Simulation summary

| Compound | Symmetry | Case | Theory | Remark | Result |
|---|---|---|---|---|---|
| zircon-type hafnium silicate | - | La-Ti pair (La(Hf)–Ti(Hf)), ground-state configuration in each charge state | HSE06 hybrid DFT | the supercell may bias an open shell's anisotropy; not checked against measurements | (0/-1) charge transition level above the VBM at -1.5% hydrostatic volume change 0.927 eV; (0/-1) charge transition level above the VBM at +1.5% hydrostatic volume change 0.931 eV; Fermi level above EV at which the stable charge state changes between 0 and -1, with -2% biaxial strain in the (001) plane 0.973 eV; Fermi level above EV at which the stable charge state changes between 0 and -1, with +2% biaxial strain in the (001) plane 0.902 eV; defect level E(0/-1) − Ev in the most stable orientation, uniaxially stressed along [100] to -1% strain 0.961 eV; defect level E(0/-1) − Ev in the most stable orientation, uniaxially stressed along [100] to +1% strain 0.946 eV |
| beta-Ga2O3 | C2/m | Be on Ga's site next to Ca on Ga's site, in its lowest form at each charge | HSE06 hybrid DFT | the pair may not be bound; the supercell may bias an open shell's anisotropy; its two charges lie on unlike sites or axes; not checked against measurements | (-1/-2) charge transition level above the VBM at -1.5% hydrostatic volume change 1.860 eV; (-1/-2) charge transition level above the VBM at +1.5% hydrostatic volume change 1.820 eV; Fermi level above EV at which the stable charge state changes between -1 and -2, with -2% biaxial strain in the (001) plane 1.893 eV; Fermi level above EV at which the stable charge state changes between -1 and -2, with +2% biaxial strain in the (001) plane 1.680 eV; CTL (-1/-2) referenced to the valence band edge at -1% strain, uniaxial loading along [100] 1.843 eV; CTL (-1/-2) referenced to the valence band edge at +1% strain, uniaxial loading along [100] 1.833 eV |
| wurtzite gallium nitride | P63mc | F-In pair (F(N)–In(Ga)), ground-state configuration in each charge state | HSE06 hybrid DFT | not checked against measurements | (+2/0) charge transition level above the VBM at -1.5% hydrostatic volume change 2.347 eV; (+2/0) charge transition level above the VBM at +1.5% hydrostatic volume change 2.383 eV; Fermi level above EV at which the stable charge state changes between +2 and 0, with -2% biaxial strain in the (001) plane 2.161 eV; Fermi level above EV at which the stable charge state changes between +2 and 0, with +2% biaxial strain in the (001) plane 2.362 eV; defect level E(+2/0) − Ev in the most stable orientation, uniaxially stressed along [100] to -1% strain 2.273 eV; defect level E(+2/0) − Ev in the most stable orientation, uniaxially stressed along [100] to +1% strain 2.347 eV |
| low quartz (silica) | - | Mg-N pair (Mg(Si)–N(O)), ground-state configuration in each charge state | HSE06 hybrid DFT | the supercell may bias an open shell's anisotropy; depends on the cell's size; its two charges lie on unlike sites or axes; not checked against measurements | (+1/0) charge transition level above the VBM at -1.5% hydrostatic volume change 2.397 eV; (+1/0) charge transition level above the VBM at +1.5% hydrostatic volume change 2.402 eV; Fermi level above EV at which the stable charge state changes between +1 and 0, with -2% biaxial strain in the (001) plane 2.133 eV; defect level E(+1/0) − Ev in the most stable orientation, uniaxially stressed along [100] to -1% strain 2.210 eV; defect level E(+1/0) − Ev in the most stable orientation, uniaxially stressed along [100] to +1% strain 2.316 eV |
| CuAu-type InGaAs2 | - | Re atom occupying a Ga lattice site, alloy with ordered site occupancies, energetically preferred defect structure taken separately for each charge | HSE06 hybrid DFT | not checked against measurements | (+1/0) charge transition level above the VBM at -1.5% hydrostatic volume change 0.414 eV; (+1/0) charge transition level above the VBM at +1.5% hydrostatic volume change 0.443 eV; Fermi level above EV at which the stable charge state changes between +1 and 0, with -2% biaxial strain in the (001) plane 0.345 eV; Fermi level above EV at which the stable charge state changes between +1 and 0, with +2% biaxial strain in the (001) plane 0.475 eV; transition level above the valence band top at -1% strain under uniaxial stress along [100] of the tetragonal cell, +1/0 0.370 eV; transition level above the valence band top at +1% strain under uniaxial stress along [100] of the tetragonal cell, +1/0 0.414 eV |